DFT results

When Cd2HgS2Te (P3m1, trigonal) is calculated with Stillinger-Weber (force field), the lowest optical phonon at the zone centre (negative if imaginary) is 27.55 cm⁻¹.

When sulfur(VI) oxide (P2_1/c, monoclinic) (+1% biaxial strain in the (010) plane) is calculated with PET-OMAD-S+D3(BJ) (machine-learned potential), the lowest optical phonon at the zone centre (negative if imaginary) is 41.14 cm⁻¹.